DFT results

Within DFT-HSE06, Cd3Hg3S2Se4 (space group P3m1) is found to have a calculated energy band gap of 0.63 eV.

Within DFT-HSE06, ordered Cd0.5Hg0.5Se (space group No. 123) (at 1.5 GPa) is found to have a calculated energy band gap of 0.00 eV.